PBEsol gives half-Heusler ThPtSn a lowest optical phonon at the zone centre (negative if imaginary) of 113.1 cm⁻¹ and a birefringence (extraordinary less ordinary index) of 0.000.
HSE06@PBE gives GaAl3AsSb3 (Cm) (+2% biaxial strain in the (100) plane) a calculated band gap of 0.7 eV.
r2SCANh gives Al4PAs3 (Pmm2) a calculated band gap of 2.1 eV.
r2SCAN+rVV10 predicts that PbGeS2 (Pmc21) (-1.5% uniaxial strain along [100]) has an electron effective mass of 0.33 m_e.
PBE predicts that ordered Hf0.2Ti0.8N (I4/m) (ε_[100] = -2.4%, uniaxial) has a lattice constant c of 4.344 Å, a density of 7.350 g/cm³, a mean distance to the nearest neighbour of 2.092 Å, a shortest distance from N to its first shell of neighbours of 2.059 Å, a longest distance from N to its first shell of neighbours of 2.193 Å and a mean transverse strain of 0.504 %.
r2SCAN predicts that LaRu2As2 (I4/mmm) (remark: doubtful: it includes the strain energy of another functional's geometry) has a formation energy of -0.9 eV/atom.
PBE predicts that MgMnO3 (I4/mcm) (remark: doubtful) has a hole mass (harmonic mean over directions) of 2.466 m_e.
GW (G0W0 from PBE) gives ordered Hf0.5Zr0.5O2 (Cmmm) a calculated smallest direct gap of 5.286 eV.
PBEsol predicts that Na2CuCl3 (P-3m1) has a density of 3.070 g/cm³, a mean distance to the nearest neighbour of 2.657 Å, a lattice constant a of 3.814 Å, a lattice constant c of 9.271 Å and a mean distance from the Cu site to its 6 nearest neighbours of 2.554 Å.
PBE predicts that Ti4SiC (Imma) has a volume of 16 Å³/atom.
rSCAN predicts that In2B2N3P (Pmm2) has a density of states within about 0.2 eV of the Fermi level of 0.386 states/eV per atom.
HSE06@PBE gives CdZnGa4O8 (F-43m) (-1.2% uniaxial strain along [110]) a calculated band gap of 3.6 eV.
PBE gives Y2CoAl6Si4 (R-3m) a lattice constant a of 4.095 Å and a lattice constant c of 50.90 Å.
LDA gives Pt2AgZn (P4/mmm) (remark: doubtful: it includes the strain energy of another functional's geometry) a formation energy of -0.3 eV/atom.
PBEsol predicts that CuV2Se4 (Fd-3m) (on the lattice of CuCr2Se4) (remark: doubtful) has a density of states within about 0.4 eV of the Fermi level of 0.758 states/eV per atom and a spin polarisation near the Fermi level of 77.14 %.
Stillinger-Weber (force field) gives Hg3Zn3S5Se (P3m1) an elastic constant C44 of 24.34 GPa.
MACE-MPA-0 (machine-learned potential) gives AuBi2Sb2 (Aea2) a shear modulus (Hill average) of 3.83 GPa and a Young's modulus (Hill average) of 11.23 GPa.
LDA predicts that YAlN2 (P4/mmm) (at p = 3 GPa) has a bulk modulus of 209 GPa.
r2SCAN gives ZrWSn2Se4S4 (C2/m) ((100) in-plane biaxial strain of +1.5%) a longest distance from Zr to its first shell of neighbours of 2.693 Å and a strain normal to the (100) plane of -1.278 %.
HSE06@PBE predicts that stannous sulfate (Pnma) has a calculated smallest direct gap of 5.171 eV.
PBE predicts that ordered WGe0.5Si1.5 (Amm2) ((100) in-plane biaxial strain of -3%) (remark: doubtful) has a density of states within about 0.2 eV of the Fermi level of 0.097 states/eV per atom.
TPSS predicts that LiH (Fm-3m) has a calculated smallest direct gap of 3.460 eV.
PBE gives NbN (Fm-3m) a density of 8.211 g/cm³, a mean distance to the nearest neighbour of 2.211 Å, a lattice constant a of 4.422 Å and a shortest distance from Nb to another atom of 2.211 Å. Measurements on NbN (Fm-3m) find a density of 8.4 g/cm³ (NaCl type) and a = 4.377 Å (B1).
r2SCAN gives ordered Si0.5Ge0.5 (P-3m1) (ε_[0001] = -4.5%, uniaxial) a volume of 21 Å³/atom.
r2SCAN gives NaMgNdHg (F-43m) (remark: not the ground state) a formation energy of -0.1 eV/atom.
HSE06@PBE gives Li2HfWO6 (R3) (ε_[0001] = +3.6%, uniaxial) a calculated band gap of 4.8 eV.
PBE predicts that Ag3Cu3AlSn (Pm) ((001) in-plane biaxial strain of +1.2%) has a density of states within about 0.2 eV of the Fermi level of 0.283 states/eV per atom.
PET-MAD-S 1.6 (machine-learned potential) predicts that Cd4SnSiO8 (I-4) (ε_[001] = -0.75%, uniaxial) has a volume of 15 Å³/atom.
PBEsol predicts that CSi11 (Cm) (remark: doubtful: it includes the strain energy of another functional's geometry) has a formation energy of 0.1 eV/atom.
PBE+U predicts that Sc2BiFeO6 (Cm) (-1% biaxial strain in the (001) plane) has a magnetic moment of 0.5 μB/atom.
LDA gives europium digermanide (P6/mmm) a lattice constant a of 4.281 Å, a lattice constant c of 4.024 Å, a density of 7.727 g/cm³ and a mean distance to the nearest neighbour of 2.710 Å. Measurements on EuGe2 (hexagonal, EuGe2 type, P-3m1) find a density of 6.67 g/cm³ (pycnometry).
PBE gives Mg7ZnO8 (P2/m) (+3% biaxial strain in the (010) plane) a lattice constant a of 5.371 Å, a lattice constant b of 2.976 Å, a lattice constant c of 10.29 Å, a density of 3.728 g/cm³, a mean distance to the nearest neighbour of 2.145 Å and a shortest distance from O to its first shell of neighbours of 2.134 Å.